Calculated properties

We ran HSE06 on r²SCAN geometries on crystalline InGaZnO4 (R3m) at a substitutional Mn doping level of 1.4×10²¹/cm³ (Zn-site fraction 11.1%) (crystal with Ga and Zn in separate layers, periodic array of neutral dopants, at the undoped r2SCAN lattice, no spin-orbit coupling) (remark: not checked against measurements; the valence band edge is ill-defined) and found that its calculated centroid of the second-lowest majority-spin Mn-d-derived gap state relative to E_VBM is 1.01 eV, its calculated bottom of the second-lowest majority-spin Mn d level in the gap (above the valence band edge) is 0.95 eV, its calculated top of the second-lowest majority-spin Mn d level in the gap (above the valence band edge) is 1.05 eV, its occupancy of the second-lowest-lying majority-spin Mn d gap state is 100 % and its share on Mn of the second-lowest majority-spin Mn d level in the gap is 60 %.
When N at a vacancy of Si near Si on Ti's site in Ti5Si3 [P63/mcm] (replacing one 4d Ti atom) is calculated with PBEsol + defect scattering theory (remark: not checked against measurements; only the initial slope, as a whole at.% may add far less; probably only metastable against splitting into two defects), the orientationally averaged specific residual resistivity (dilute limit) is 108 μΩ cm per at.%.
We ran rev-vdW-DF2 on atomic H adsorbed on Si-terminated MnP-type RhSi(011) (axes b < a < c) precovered with 4.4 PF3 per nm² (1.58 nm² cell) and found that its net adsorbate charge (Bader partitioning of the electron density) is -0.62 e, its ΔΦ_ads is 0.02 eV and its top harmonic vibrational frequency of the adsorbed species is 2079 cm^-1.
We ran HSE06 on r²SCAN+rVV10 geometries on Tb-doped tetragonal (P42/nmc) HfO2 with Tb on 12.5% of cation sites and compensating vacancies on 3.12% of O sites (stress-free, one quasi-random Hf28Tb4O62 cell) (remark: not checked against measurements; the tetragonal cell is distorted, and is tetragonal only on average; 4f levels left out) and found that its calculated band-gap energy (counting any defect levels) is 5.98 eV.
When a neutral Sb atom on Si's site in H/Si(001)-(2×1) surface (2.36 nm² cell) is calculated with r²SCAN+rVV10, the mean length of the Sb atom's bonds to the host (in the second atomic layer) is 2.61 Å and the mean length of the Sb atom's bonds to the host (in the top atomic layer, without that site's H) is 2.63 Å.
When BaZrO3 perovskite (2 Y_Ba + 1 Ba vacancy per 8 f.u.) (lowest arrangement found, stress-free, space group Pmm2, pseudocubic axes a ≤ b ≤ c) is calculated with PBEsol on r²SCAN+rVV10 geometries (remark: this method missed its lab check), the optical dielectric constant along the a axis is 4.77, the ion-clamped dielectric constant along b is 4.88 and the high-frequency dielectric constant along c is 4.86.
When Fe incorporated on the Al sublattice in 2H-AlN (charge +1, spin 2, about C3v symmetry, nucleus: Al with 4 N at 1.88 to 1.94 Å, 3.06 Å from the atom with the most spin, mean of 3 alike) is calculated with HSE06 hybrid DFT (remark: the isotropic part lacks core polarization), the ²⁷Al principal hyperfine constant A_ii (smallest in magnitude) is 1.93 MHz, the intermediate-magnitude principal component of A(²⁷Al) is 2.15 MHz and the ²⁷Al principal hyperfine constant A_ii (largest in magnitude) is 4.07 MHz.
We ran r2SCAN meta-GGA on BeCu [Pm-3m] (in shear on (112) along [-1-11], other stresses relaxed) and found that its bond length d of the most stretched Cu–Cu pair at a shear strain of 14% is 2.923 Å, its bond length d of the most stretched Cu–Cu pair at a shear strain of 17.5% is 2.988 Å and its bond length d of the most stretched Cu–Cu pair at a shear strain of 21% is 3.052 Å.
When O at an interstitial site next to a vacant Si site in YSi [Cmcm] is calculated with r2SCAN meta-GGA (remark: not checked against measurements), the relative formation energy of O (most stable site = 0) under extreme Y-rich conditions, at which a native defect forms at no energy cost is 0.00 eV, the relative formation energy of O (most stable site = 0) under extreme Si-rich conditions, at which a native defect forms at no energy cost is 2.61 eV and the formation energy relative to the most stable O site, at the midpoint of the chemical potential range is 0.86 eV.
We ran HSE06 on r²SCAN geometries on an O atom (bonded to 4 Zn at 1.95 to 2.01 Å) in amorphous ternary oxide containing indium and zinc in a mole ratio of 1 to 5 (defect-free, quenched sample 6) (remark: such values missed their lab check; a learned potential made the glass) and found that its ¹⁷O C_Q is 1.44 MHz.
When a Ga atom (bonded to 4 O; 3.52 Å from the defect) at interstitial H (charge +1; as a hydroxyl; nearest metals Ga at 2.3 Å, Ga at 2.5 Å, In at 2.8 Å, Ga at 2.8 Å and In at 3.3 Å) in amorphous ternary oxide containing indium and gallium in a mole ratio of 1 to 5 is calculated with r2SCAN meta-GGA (remark: not checked against measurements; a learned potential made the glass; includes a lasting rearrangement of the glass; without the cell's charged background, about 0.2 eV higher per unit of positive charge; with the core hole its sign may differ), the Ga 1s XPS binding energy shift (initial-state approximation) referenced to the mean of all Ga sites in the defect-free film is 0.05 eV and the change in the atom's initial-state Ga 1s binding energy on introducing the defect is -0.04 eV.
When the band of the rock of GeH2 bonded to Ge (mixed with the wag of H bonded to Ge and Si; rock of GeH2 bonded to two Ge; one mode per cell) at the reacting site after the step Ge2H6(g) → Ge2H5* + H* (at the two atoms of one dimer (bare Ge and bare Ge)) on clean (2 × 1) Si(001) surface (2.4 nm² cell) is calculated with r²SCAN+rVV10 (remark: not checked against measurements; the product may have lower forms), the out-of-plane IR intensity per cell is 0.2 km/mol.
We ran rev-vdW-DF2 on the reaction Al(Me-amd)I2* → AlI2* + Me-amd* on Al-terminated Ni2Al3(10-11) (Me-amd: N,N'-dimethylacetamidinate) (remark: this method missed its lab check; only an estimate, as no saddle converged) and found that its transition-state energy relative to the gas-phase reactant is -1.54 eV.
When a C atom (bonded to H and 2 C, and to Mo of the surface; one of 2 alike) of intact adsorbed Pt(MeCp)Me3 on bare Mo(110) (coverage 0.89 per nm²) is calculated with PBEsol ΔSCF on r²SCAN+rVV10 geometries (remark: not checked against measurements; partly dissociated, with a bond stretched by over 18%), the core-level C 1s binding-energy shift (relative to C bonded to H, 2 C and Pt in gaseous Pt(MeCp)Me3, C-C 1.43 Å, C-Pt 2.33 Å, after adding the adsorbate-free surface's work function) is -1.36 eV.
When the ligand transfer O* + POCl3 → O-POCl2* + Cl*, which hands Cl to a top Zn atom (originally bonded to 3 O) on bare wurtzite ZnO(10-10) (1.34 nm² cell) is calculated with r²SCAN+rVV10, the chlorine-zinc distance in the transition-state geometry, for the bond that forms is 3.20 Å, the phosphorus-oxygen distance in the transition-state geometry, for the bond that forms is 2.31 Å, the phosphorus-chlorine distance in the transition-state geometry, for the bond that breaks is 2.03 Å and the lower bound for the TS imaginary mode (magnitude) is 120 cm^-1.
We ran RPBE on HfSi2 [Cmcm] (C49 structure, axes c < a < b, in tension along [001], other stresses relaxed) (remark: the same calculation in r2SCAN missed its lab check; in r2SCAN an instability sets in before the peak) and found that its ideal tensile strength σ_ideal at the first Cauchy stress maximum is 23.4 GPa.
We ran HISS on O incorporated on the As sublattice next to a vacant Ga site in zinc-blende GaAs (net spin 2 μB at charge 0 and 1 μB at charge -1) (remark: such values missed their lab check) and found that its E_em^vert (e⁻ capture, initial q = 0) is 1.08 eV, its vertical photoionisation energy for electron release from charge state -1 is 1.58 eV, its vertical optical emission energy, defect to valence band, charge -1 before capture is 0.15 eV and its optical ionization energy (vertical) for hole detrapping from charge 0 is 0.64 eV.
We ran r2SCAN meta-GGA on V_Ga near the interface of SiO2 on the polar faces of GaN (3.3 Å into the GaN from interface 1, the Ga face, (0001), of GaN against SiO2, at a site bonded to 4 N) (remark: one site in one model; shallow levels aren't counted; the defect moves or rebonds away from this site) and found that its energetically favoured charge state with E_F at the top of the GaN valence band is 3 e and its thermodynamically stable charge state at E_F = E_CBM in GaN is -3 e.
We ran RPBE on a Ga substitutional next to the vacancy in hcp Co (in the lowest form on its migration path) and found that its local magnetic moment on the solute atom is -0.1 μ_B and its ΔM_tot (defective minus pristine cell) is -3.6 μ_B.
We ran ωB97X-D3(BJ) on gaseous In((CH3)3CNH)Cl2 and found that its permanent electric dipole moment (μ) is 3.75 D.
We ran r2SCAN meta-GGA on heavily Mn-doped 4H-SiC (P6_3mc) with 6.25% substitution on the C sublattice (3.0×10²¹ cm⁻³) (periodic array of neutral dopants, site beside 4 Si (hexagonal), at the undoped r2SCAN lattice, site symmetry m, no spin-orbit coupling) (remark: not checked against measurements; another form is close in energy, and other methods may prefer it; the conduction band edge is ill-defined) and found that its shift on doping of the fourth-lowest level into which the conduction band edge splits (minority spin) is 0.484 eV and its spectral weight of the fourth-lowest level into which the conduction band edge splits (minority spin) is 9 %.
When the gas-phase silylation reaction IrCl(CO)3 + Si2Cl6 → Ir(SiCl3)(CO)3 + SiCl4 is calculated with CCSD(T)//ωB97X-D3(BJ) (remark: not checked against measurements), the ΔH of reaction at 298 K is -75.1 kJ mol⁻¹.
When an ordered monolayer of the carboxylic acid C9H18O2 (R-COOH → RCOO* + ½ H2, R = octyl) on bare β-Mo2N(001) (3.69 molecules per nm², 2 per cell) is calculated with optB88-vdW on rev-vdW-DF2 geometries (remark: not checked against measurements; r2SCAN+rVV10's magnetism here may be an artefact; the uncoated surface has a lower, rebuilt form), the grafting energy per molecule from the vapour onto the ungrafted surface (favourable when negative) is -3.24 eV.
When the gas-phase ligand exchange Ir(EtCp)(CO)2 + AlH3 → IrH(CO)2 + AlH2(EtCp) is calculated with PW6B95-D3(BJ)//ωB97X-D3(BJ) (remark: not checked against measurements; one step's saddle wasn't found in DFT), the enthalpy change at 298 K from the separated reactants to the singlet activated complex of step 1 of 2 is 20.7 kJ mol⁻¹.